First-principles data

CaLaGa (P63/mmc) by r²SCAN+rVV10 -> calculated band gap 0.00 eV